DFT results

With r²SCAN+rVV10, we obtain for the band of the O-H stretch of hydrogen-bonded OH bonded to Si (the higher in wavenumber of 2 such; one mode per cell) at the reacting site after the step O-H* + Mo(NMe2)4 → O-Mo(NMe2)3* + HNMe2 on α-cristobalite SiO2(101) with 4.9 single silanols per nm² (1.6 nm² cell) (remark: the product may have lower forms) a d_avg of the bonds involved in the stretching mode of 0.976 Å, a Cartesian harmonic force constant k coupling the two atoms along their bond of 43.6 eV/Å² and a d(H···O) of 2.04 Å.
With GGA-PBEsol, we obtain for the band of the N-H stretch of NH bonded to Hf and Si (one mode per cell) at the reacting site after the step N-H* + HfCl4 → N-HfCl3* + HCl on amorphous Si3N4 slab bearing 4.3 NH2 and 4.3 NH per square nanometer of surface (1.2 nm² cell) (remark: one small patch, and a learned potential made the glass; the product may have lower forms) a d_avg of the bonds involved in the stretching mode of 1.023 Å.